According to r2SCAN, an oxygen interstitial defect (O_i) in cubic V (space group Im-3m) (energetically preferred site, O with 6 neighboring V) (remark: run without spin, though r2SCAN would give the crystal moments) has a closest O-V contact of 1.90 Å and a d(O–nearest ideal V site) of 1.49 Å.